Computed values

Compound	Symmetry	Method	Remark	Result
Mn2Co5Ni	P4/mmm	PBEsol	doubtful	density of states within about 0.2 eV of the Fermi energy 1.375 states/eV per atom; near-E_F spin polarization -26.26 %; maximum spin magnetic moment on a single atom 1.596 μB
ScInN2	R-3m, No. 166	PBE	-	volume 12 Å³/atom